{"formula": "monoclinic MnIn₂I₈", "sg": "#12", "xc": "r²SCAN+U+rVV10", "average manganese spin moment with its induced spin polarisation included [μ_B]": 5}
{"formula": "rhombohedral KOs(PO₄)₂", "sg": "#148", "xc": "r2SCAN meta-GGA", "average osmium spin moment with its induced spin polarisation included [μ_B]": 3}
{"formula": "Sr2CrOsO6", "sg": "R-3", "xc": "r2SCAN meta-GGA", "average chromium spin moment with its induced spin polarisation included [μ_B]": 2.71, "average osmium spin moment with its induced spin polarisation included [μ_B]": 2.69}
{"formula": "TmTi2Ga4", "sg": "I4/mmm", "xc": "r2SCAN meta-GGA", "average titanium spin moment with its induced spin polarisation included [μ_B]": 0.87}
{"formula": "orthorhombic LiAc₄PtO₈", "sg": "#65", "xc": "r2SCAN meta-GGA", "average platinum spin moment with its induced spin polarisation included [μ_B]": 1}
{"formula": "Cs2CoS2", "sg": "Ibam", "xc": "r2SCAN meta-GGA", "average cobalt spin moment with its induced spin polarisation included [μ_B]": 2.79}
{"formula": "CrOF3", "sg": "P41", "xc": "r²SCAN+U", "average chromium spin moment with its induced spin polarisation included [μ_B]": 1}
{"formula": "monoclinic Ni₂Rh₃", "sg": "#12", "xc": "r2SCAN meta-GGA", "average nickel spin moment with its induced spin polarisation included [μ_B]": 0.89}
{"formula": "ScVSbO6", "sg": "C2/c", "xc": "r²SCAN+U", "average vanadium spin moment with its induced spin polarisation included [μ_B]": 1}
{"formula": "Ba2FeV2O9", "sg": "P21/m", "xc": "r²SCAN+U", "average iron spin moment with its induced spin polarisation included [μ_B]": 4}
{"formula": "KCdCoCl5", "sg": "C2/c", "xc": "r²SCAN+U+rVV10", "average cobalt spin moment with its induced spin polarisation included [μ_B]": 3}
{"formula": "monoclinic HgFeCl₂", "sg": "#12", "xc": "r²SCAN+U+rVV10", "average iron spin moment with its induced spin polarisation included [μ_B]": 4}